Q: What does r²SCAN+rVV10 give for orthorhombic W₂SeS₂Cl (space group Pmm2, orthorhombic)?
A: The calculated VBM–CBM gap is 0.00 eV.

Task: estimate the HSE06 result for orthorhombic LuBiF₆ (space group Pmn2₁, orthorhombic).
Answer: calculated VBM–CBM gap 6.98 eV

Task: estimate the an optimally tuned hybrid with spin-orbit coupling result for RbSbTe2 (space group R-3m).
Answer: calculated VBM–CBM gap 1.02 eV

Q: What does HSE06 give for tetragonal Pt₂SeS (space group P-4m2, tetragonal)?
A: The calculated VBM–CBM gap is 1.37 eV.